Computed values

## Y2FeC4 in Ibam, neutral C vacancy defect (Vac_C) (7-fold site), 28-atom cell
DFT (r2SCAN) results
density of states within about 0.4 eV of the Fermi energy: 0.326 states/eV per atom

## Rh8Pt3 in C2/m, substitutional Fe impurity at the Rh site (Fe_Rh) (site 1 of 4), 1 in 24
hybrid DFT (HSE06) results
density of states within about 0.4 eV of the Fermi energy: 0.619 states/eV per atom
spin polarisation near the Fermi level: -31.34 %
total magnetic moment per cell: 40.63 Bohr magnetons
largest local spin magnetic moment μ_spin: 3.654 Bohr magnetons

## Y2Cr2C3 in C2/m, N substituting for C (3-fold site), 1 in 12
r²SCAN+rVV10 results
density of states within about 0.4 eV of the Fermi energy: 0.572 states/eV per atom

## HgMoNi2 in P4/mmm
DFT (PBEsol) results
density of states within about 0.4 eV of the Fermi energy: 0.751 states/eV per atom
polycrystalline shear modulus in the Voigt-Reuss-Hill approximation: 68.91 GPa
VRH Young's modulus: 184.2 GPa
elastic stiffness constant C11: 312.5 GPa
elastic stiffness constant C12: 127.2 GPa
elastic stiffness constant C13: 150.0 GPa

## Sr2Zn5Sn3 in P4mm, neutral Sn vacancy defect (Vac_Sn) (site 2 of 3), 30-atom cell
hybrid DFT (HSE06) results
density of states within about 0.4 eV of the Fermi energy: 0.277 states/eV per atom

## Ti2Ag in I4/mmm, substitutional Cd impurity at the Ti site (Cd_Ti), 25% Cd
hybrid DFT (HSE06) results
density of states within about 0.4 eV of the Fermi energy: 0.590 states/eV per atom

## TiVSi4 in C2/m
mBEEF results
density of states within about 0.4 eV of the Fermi energy: 0.410 states/eV per atom

## Ni4Au in C2/m
DFT (r2SCAN) results
density of states within about 0.4 eV of the Fermi energy: 1.150 states/eV per atom
spin polarisation near the Fermi level: -73.02 %
polycrystalline shear modulus in the Voigt-Reuss-Hill approximation: 71.66 GPa
VRH Young's modulus: 191.3 GPa
largest local spin magnetic moment μ_spin: 0.804 Bohr magnetons
isotropic Poisson ratio (VRH): 0.335

## RuPtZnAl in F-43m, neutral Zn-on-Ru antisite, 32-atom cell
DFT (LDA) results
density of states within about 0.4 eV of the Fermi energy: 0.265 states/eV per atom

## Sc4GeCBi in P21/m
DFT (PBEsol) results
density of states within about 0.4 eV of the Fermi energy: 0.600 states/eV per atom

## Zr5GeSb3 in P63/mcm, Ga substituting for Ge, 1 in 4
DFT (PBEsol) results
density of states within about 0.4 eV of the Fermi energy: 0.462 states/eV per atom

## Pd3In in Pm-3m, Sb substituting for In, 1 in 8
optPBE-vdW results
density of states within about 0.4 eV of the Fermi energy: 0.741 states/eV per atom

## Y8P3Te4Se in R-3m
DFT (LDA) results
density of states within about 0.4 eV of the Fermi energy: 0.384 states/eV per atom

## VMnAl2 in P4/mmm, neutral Mn-on-vanadium antisite (Mn_V), 32-atom cell
DFT (PBEsol) results
density of states within about 0.4 eV of the Fermi energy: 0.726 states/eV per atom
spin polarisation near the Fermi level: -4.74 %
total magnetic moment per cell: 21.5 Bohr magnetons
largest local spin magnetic moment μ_spin: 2.498 Bohr magnetons

## ζ′-Au5Sn, substitutional Re on the Sn site, 1 in 4
WC results
density of states within about 0.4 eV of the Fermi energy: 0.444 states/eV per atom

## Ta6Mo5Co in Immm
PBEsol+SOC results
density of states within about 0.4 eV of the Fermi energy: 0.652 states/eV per atom

## W4GeSi7 in P4mm, substitutional Al impurity at the Si site (Al_Si) (site 4 of 5), 1 in 28
DFT (r2SCAN) results
density of states within about 0.4 eV of the Fermi energy: 0.158 states/eV per atom

## HfZr4TiN6 in Pm
r²SCAN+D3(BJ) results
density of states within about 0.4 eV of the Fermi energy: 0.338 states/eV per atom

## AlInB4N2Sb4 in Cm
hybrid DFT (HSE06) results
remark: doubtful: the average over energy may be far from the value at the Fermi level itself, and can even change the other way
density of states within about 0.4 eV of the Fermi energy: 0.055 states/eV per atom

## Hf7ZrC4S2O2 in Pm
DFT (PBEsol) results
density of states within about 0.4 eV of the Fermi energy: 0.269 states/eV per atom
enthalpy of mixing ΔH_mix from the R-3m end members Zr4C2SO and Hf4C2SO: -2.866 meV per atom

## Hf10Ge7 in P-31m, neutral Hf vacancy defect (Vac_Hf) (site 3 of 3), 34-atom cell
DFT (r2SCAN) results
density of states within about 0.4 eV of the Fermi energy: 0.528 states/eV per atom

## Fe15Si in Pm-3m, neutral Fe vacancy defect (Vac_Fe) (site 2 of 4), 32-atom cell
r²SCAN+rVV10 results
density of states within about 0.4 eV of the Fermi energy: 0.615 states/eV per atom
spin polarisation near the Fermi level: -47.07 %
total magnetic moment per cell: 75.95 Bohr magnetons
largest local spin magnetic moment μ_spin: 2.936 Bohr magnetons

## Pd9Al2Bi in P4/mmm, substitutional Ag impurity at the Pd site (Ag_Pd) (site 1 of 4), 1 in 36
DFT (r2SCAN) results
density of states within about 0.4 eV of the Fermi energy: 0.521 states/eV per atom

## MoPd9Ag2 in P4/mmm, neutral Pd vacancy defect (Vac_Pd) (site 1 of 4), 24-atom cell
BEEF-vdW results
density of states within about 0.4 eV of the Fermi energy: 0.981 states/eV per atom